Simulation summary

## fcc Ni(100) grown on fluorite-type HgF2(100)
r2SCAN+rVV10 results
remark: this method failed a lab check: work of separation
interfacial work of separation: 2.97 J/m2